Calculated properties

When neutral V_Ga in BaAu3Ga2 (space group P6/mmm) (simulation box of 36 atoms) is calculated with r2SCAN, the density of electronic states g(E) within roughly 0.4 eV on either side of the Fermi level is 0.423 states/eV per atom. We ran SOGGA on YNb2Ge2 (space group Fmmm) and found that its density of electronic states g(E) within roughly 0.4 eV on either side of the Fermi level is 0.347 states/eV per atom. When a neutral C interstitial in Zr5N5O2 (space group C2/m) (36-atom cell) is calculated with PBEsol, the density of electronic states g(E) within roughly 0.4 eV on either side of the Fermi level is 0.093 states/eV per atom. We ran PBEsol on a neutral Mo vacancy (site 2 of 4) in Mo15Co (space group Pm-3m) (32-atom cell) and found that its density of electronic states g(E) within roughly 0.4 eV on either side of the Fermi level is 0.857 states/eV per atom, its spin polarization around the Fermi energy is -1.38 % and its maximum local spin moment is 1.237 μ_B. We ran PBEsol on SrIrZn2 (space group R3m) (remark: doubtful) and found that its density of electronic states g(E) within roughly 0.4 eV on either side of the Fermi level is 0.456 states/eV per atom. We ran MS-PBEl on Ni substituting for Co (6-fold site) in Hf4Co7Ge6 (space group Im-3m) (14.3% Ni) and found that its density of electronic states g(E) within roughly 0.4 eV on either side of the Fermi level is 0.564 states/eV per atom. We ran MS-B86bl on neutral Y_Hf in Y2HfN3 (space group P-3m1) (simulation box of 24 atoms) and found that its density of electronic states g(E) within roughly 0.4 eV on either side of the Fermi level is 0.147 states/eV per atom. When Au5InSn6 (space group P-3m1) is calculated with r2SCAN, the density of electronic states g(E) within roughly 0.4 eV on either side of the Fermi level is 0.391 states/eV per atom. We ran GAM on Au_Ir in LaTa2Ir2 (space group I4/mmm) (1/10 substitution) and found that its density of electronic states g(E) within roughly 0.4 eV on either side of the Fermi level is 0.794 states/eV per atom. When neutral V_Ir (7-fold site) in Y3Ir7Ni2 (space group C2/m) (simulation box of 36 atoms) is calculated with r2SCAN+SOC, the density of electronic states g(E) within roughly 0.4 eV on either side of the Fermi level is 0.784 states/eV per atom. When a neutral Cu vacancy in Y2CuGeBi (space group P63/mmc) (30-atom cell) is calculated with HISS, the density of electronic states g(E) within roughly 0.4 eV on either side of the Fermi level is 0.115 states/eV per atom. When Hf6ZrNbN8 (space group Cm) is calculated with HSE03, the density of electronic states g(E) within roughly 0.4 eV on either side of the Fermi level is 0.286 states/eV per atom. We ran N12 on Zn_Co (next to 6 Co and 6 Ni) in Fe3Co2Ni5 (space group P3m1) (25% Zn substitution) and found that its density of electronic states g(E) within roughly 0.4 eV on either side of the Fermi level is 1.315 states/eV per atom, its spin polarization around the Fermi energy is -29.35 %, its cell spin magnetic moment is 23.44 μ_B and its maximum local spin moment is 2.365 μ_B. When TiV2SnO (space group Cmcm) is calculated with LDA, the density of electronic states g(E) within roughly 0.4 eV on either side of the Fermi level is 0.725 states/eV per atom. When a neutral Zn-on-Pt antisite in ScPt2Zn3 (space group P6/mmm) (36-atom cell) is calculated with r2SCAN, the density of electronic states g(E) within roughly 0.4 eV on either side of the Fermi level is 0.464 states/eV per atom. We ran r2SCAN on Nb_V in VRh3 (space group Pm-3m) (1/8 substitution) and found that its density of electronic states g(E) within roughly 0.4 eV on either side of the Fermi level is 0.664 states/eV per atom. We ran PBEsol on Hf2NbSb (space group P4/mmm) and found that its density of electronic states g(E) within roughly 0.4 eV on either side of the Fermi level is 0.664 states/eV per atom, its GH is 73.34 GPa, its aggregate Young's modulus Y (VRH) is 186.7 GPa, its C11 is 213.2 GPa, its C12 is 113.8 GPa and its C13 is 82.26 GPa. We ran r2SCAN on In substituting for Al in Fe2CoAl4 (space group I4/mmm) (1 in 16) (remark: doubtful: the average over energy may be far from the value at the Fermi level itself, and can even change the other way) and found that its density of electronic states g(E) within roughly 0.4 eV on either side of the Fermi level is 0.693 states/eV per atom. When Ge_Co (site 1 of 2) in alpha-dicobalt silicide (1/16 substitution) is calculated with PBEsol, the density of electronic states g(E) within roughly 0.4 eV on either side of the Fermi level is 0.850 states/eV per atom, the spin polarization around the Fermi energy is -4.30 %, the cell spin magnetic moment is 2.083 μ_B and the maximum local spin moment is 0.232 μ_B. When S_F (site 2 of 3) in Pd2F5 (space group P-1) (1/20 substitution) is calculated with HSE06, the density of electronic states g(E) within roughly 0.4 eV on either side of the Fermi level is 0.281 states/eV per atom. We ran LDA on PuZn2 (space group Fd-3m) and found that its density of electronic states g(E) within roughly 0.4 eV on either side of the Fermi level is 1.816 states/eV per atom, its spin polarization around the Fermi energy is 70.53 % and its maximum local spin moment is 5.116 μ_B. We ran HSE06 on Al substituting for Ge in Ti5Ge3 (space group P63/mcm) (1 in 12) and found that its density of electronic states g(E) within roughly 0.4 eV on either side of the Fermi level is 0.430 states/eV per atom. When Au_Pd in Pd2B (space group Pnnm) (1/16 substitution) is calculated with HISS, the density of electronic states g(E) within roughly 0.4 eV on either side of the Fermi level is 0.197 states/eV per atom. When Ag substituting for Fe (site 1 of 2) in 6H-BaFeO3 (space group P63/mmc) (1 in 6) is calculated with r2SCAN, the density of electronic states g(E) within roughly 0.4 eV on either side of the Fermi level is 0.083 states/eV per atom, the spin polarization around the Fermi energy is -34.84 %, the cell spin magnetic moment is 17 μ_B and the maximum local spin moment is 3.852 μ_B. When neutral Vac_V (site 2 of 2) in RbVSe2 (space group Fddd) (simulation box of 32 atoms) is calculated with mBEEF, the density of electronic states g(E) within roughly 0.4 eV on either side of the Fermi level is 0.389 states/eV per atom, the spin polarization around the Fermi energy is 71.52 %, the cell spin magnetic moment is 10.99 μ_B and the maximum local spin moment is 1.999 μ_B. We ran r2SCAN+rVV10 on neutral V_O in hexagonal silver nickelate (space group P6_3/mmc) (simulation box of 32 atoms) (remark: doubtful: the cells may differ in a second way, such as a distortion that only some of them made, so their differences needn't come from the stated change) and found that its density of electronic states g(E) within roughly 0.4 eV on either side of the Fermi level is 0.263 states/eV per atom, its spin polarization around the Fermi energy is 80.42 % and its maximum local spin moment is 1.524 μ_B. When Lu4Co2Sn5 (space group C2/m) is calculated with HSE06, the density of electronic states g(E) within roughly 0.4 eV on either side of the Fermi level is 0.401 states/eV per atom. We ran mBEEF on Ba6Pt2PdAu (space group R3) and found that its density of electronic states g(E) within roughly 0.4 eV on either side of the Fermi level is 0.616 states/eV per atom. We ran LDA on a neutral S-on-Sn antisite in Nb3SnS6 (space group P6322) (40-atom cell) and found that its density of electronic states g(E) within roughly 0.4 eV on either side of the Fermi level is 0.446 states/eV per atom. When La3Y2Sn3 (space group P6_3/mcm) is calculated with r2SCAN+rVV10+SOC, the density of electronic states g(E) within roughly 0.4 eV on either side of the Fermi level is 0.854 states/eV per atom. We ran r2SCAN on Mn2IrCo2NiGa2 (space group P-4m2) and found that its density of electronic states g(E) within roughly 0.4 eV on either side of the Fermi level is 0.424 states/eV per atom, its spin polarization around the Fermi energy is 30.26 % and its maximum local spin moment is 3.426 μ_B. When neutral Pt_Sc (15-fold site) in Sc3PtC (space group Imma) (simulation box of 30 atoms) is calculated with HISS, the density of electronic states g(E) within roughly 0.4 eV on either side of the Fermi level is 0.428 states/eV per atom.